DFT results

HISS gives ZrNb3Ti4Ge4 (space group Amm2) (remark: doubtful: this method may have relaxed the cell to another structure than the given one) a mixing enthalpy with respect to I4/mmm NbTiGe and I4/mmm ZrTiGe of 1.906 meV/atom.